Computed values

Task: estimate the DFT-PBEsol result for FeMnB8 in #10.
Answer: average distance from the Fe site to its 12 nearest neighbors 2.133 Å

Q: What does DFT-PBEsol give for PtPdFe2 in #12?
A: The average distance from the Fe site to its 12 nearest neighbors is 2.666 Å.